Computed values

anatase-type TiO₂ with Zr occupying 1 of the Ti sites in 8 formula units, (101) epilayer with 0% biaxial strain, sp. gr. P4̄2m by LDA (remark: not checked against measurements) -> strain energy relative to the unstrained cell 0.0 meV per formula unit, mean biaxial stress (negative if compressive) 0.0 GPa
perovskite-structured SrZrO₃, epitaxial (110) film, in-plane biaxial strain of -2%, orthorhombic Pnma by LDA (remark: not checked against measurements) -> strain energy relative to the unstrained cell 38.7 meV per formula unit, mean biaxial stress (negative if compressive) -5.6 GPa
RP-phase Sr₅Ti₄O₁₃, (001) film at -2% biaxial strain, space group Ccce by LDA (remark: not checked against measurements) -> strain energy relative to the unstrained cell 220.4 meV per formula unit, mean biaxial stress (negative if compressive) -6.6 GPa
rutile TiO2, (100) film at -0.5% biaxial strain, space group Pnnm by LDA (remark: not checked against measurements) -> strain energy relative to the unstrained cell 1.4 meV per formula unit, mean biaxial stress (negative if compressive) -1.6 GPa
perovskite-type SrTiO₃ in which lanthanum replaces 1 of the strontium atoms and aluminum replaces 1 of the titanium atoms in 4 formula units, lowest-energy configuration found, (110) film under +2% biaxial strain, space group P1 by LDA (remark: not checked against measurements; for one orientation of the dopants) -> strain energy relative to the unstrained cell 46.2 meV per formula unit, mean biaxial stress (negative if compressive) 6.8 GPa
Be-doped rock-salt MgO (2 Be replacing Mg in 16 formula units), coherent (001) epilayer on NbN, single SQS cell with P1 symmetry by r²SCAN+rVV10 (remark: not checked against measurements) -> strain energy relative to the unstrained cell 80.4 meV per formula unit, mean biaxial stress (negative if compressive) 10.4 GPa, in-plane biaxial strain (tensile positive) 5.67 %
perovskite-type SrTiO₃ in which lanthanum replaces 1 of the strontium atoms and aluminum replaces 1 of the titanium atoms in 4 formula units, coherent epitaxial (001) film on SrVO₃, most stable of the arrangements tested, P2 structure by PBEsol (remark: not checked against measurements; for one orientation of the dopants) -> strain energy relative to the unstrained cell 9.5 meV per formula unit, mean biaxial stress (negative if compressive) -3.0 GPa, in-plane biaxial strain (tensile positive) -1.28 %
anatase polymorph of TiO₂, (001) thin film, in-plane strain 50% of that for lattice matching to SrRuO₃, film space group I41/amd by PBEsol (remark: not checked against measurements) -> strain energy relative to the unstrained cell 18.0 meV per formula unit, mean biaxial stress (negative if compressive) 5.0 GPa, in-plane biaxial strain (tensile positive) 1.73 %
rutile TiO2, (101) film strained 25% of the way to the lattice of IrO2, space group P21/c by LDA (remark: not checked against measurements) -> strain energy relative to the unstrained cell 0.5 meV per formula unit, mean biaxial stress (negative if compressive) -0.8 GPa, basal-parameter misfit strain imposed on the film plane (+ tensile, − compressive) -0.61 %, in-plane film strain due to the mismatch in c (positive if tensile) 1.89 %
perovskite-structured NaTaO₃, (001) epilayer with +1% biaxial strain, sp. gr. P21/m by PBEsol (remark: not checked against measurements) -> strain energy relative to the unstrained cell 10.4 meV per formula unit, mean biaxial stress (negative if compressive) 2.9 GPa
rutile TiO2 with 1 Al for Ti and 1 F for O in 8 formula units, lowest arrangement found, (110) film clamped to the lattice of IrO2, space group Cm by PBEsol (remark: not checked against measurements) -> strain energy relative to the unstrained cell 138.2 meV per formula unit, mean biaxial stress (negative if compressive) 6.7 GPa, basal-parameter misfit strain imposed on the film plane (+ tensile, − compressive) -2.40 %, in-plane film strain due to the mismatch in c (positive if tensile) 7.49 %
rutile-phase TiO₂ containing 2 La in place of Ti and 1 vacant O site per 8 formula units, coherent epitaxial (110) film on SnO₂, most stable of the arrangements tested, P1 structure by PBEsol (remark: not checked against measurements; the rutile cell is probably only metastable; the rutile cell is partly reconstructed; for one orientation of the dopants) -> strain energy relative to the unstrained cell 105.2 meV per formula unit, mean biaxial stress (negative if compressive) -4.1 GPa, basal-parameter misfit strain imposed on the film plane (+ tensile, − compressive) -5.77 %, in-plane film strain due to the mismatch in c (positive if tensile) 6.65 %
rutile-phase TiO₂ containing 2 Y in place of Ti and 1 vacant O site per 8 formula units, (110) film held at +2% biaxial epitaxial strain, most favorable configuration found, Imm2 (No. 44) by LDA (remark: not checked against measurements; for one orientation of the dopants) -> strain energy relative to the unstrained cell 38.3 meV per formula unit, mean biaxial stress (negative if compressive) 8.8 GPa
rutile TiO2, (101) film clamped to the lattice of SnO2, space group Pc by LDA (remark: not checked against measurements) -> strain energy relative to the unstrained cell 134.9 meV per formula unit, mean biaxial stress (negative if compressive) 12.5 GPa, basal-parameter misfit strain imposed on the film plane (+ tensile, − compressive) 3.80 %, in-plane film strain due to the mismatch in c (positive if tensile) 9.34 %
rutile TiO2 with 1 Al for Ti and 1 Ta for Ti in 8 formula units, lowest arrangement found, (001) film at 0% biaxial strain, space group Cm by PBEsol (remark: not checked against measurements) -> strain energy relative to the unstrained cell 0.0 meV per formula unit, mean biaxial stress (negative if compressive) 0.0 GPa
anatase-type TiO₂ with Hf occupying 1 of the Ti sites in 8 formula units, (001) epilayer with 0% biaxial strain, sp. gr. P4̄2m by LDA (remark: not checked against measurements) -> strain energy relative to the unstrained cell 0.0 meV per formula unit, mean biaxial stress (negative if compressive) 0.0 GPa